Compound	Space group	Case	Functional	Remark	Top optical phonon [cm-1]
AsGa₂Al₃N₆	Cm, monoclinic	-	MACE-MPA-0 (machine-learned potential)	without LO-TO splitting	728
chalcopyrite GaAgTe₂	-	-	PET-OMAD-S (machine-learned potential)	without LO-TO splitting	199
Ti₆TaZrSi₈	Pmm2, orthorhombic	-	MACE-MPA-0 (machine-learned potential)	without LO-TO splitting	372
epsilon-TiH2	I4/mmm	-1.6% biaxial strain in the (001) plane	PET-OMAD-S (machine-learned potential)	without LO-TO splitting	1331